We ran hybrid DFT (HSE06) on a vacancy of Ga next to a vacancy of P in zinc-blende GaP (F-43m) (charge -1, spin 1/2, about Cs symmetry, nucleus: P with 4 Ga at 2.33 to 2.38 Å, 2.33 Å from the atom with the most spin, mean of 2 alike) (remark: this charge is never the stable one; the isotropic part lacks core polarization) and found that its isotropic ³¹P hyperfine coupling a is 25.9 MHz and its axial ³¹P hyperfine coupling b (A∥ = a + 2b) is 9.25 MHz.